According to r2SCAN, the (041) surface of Zr4O in Cmce has a surface energy per unit area of 1.77 J m-2.

At the r2SCAN level, the (100) surface of Sr4Y4Mn2Fe3Zr3O24 in P21/c shows a surface energy per unit area of 1.17 J m-2.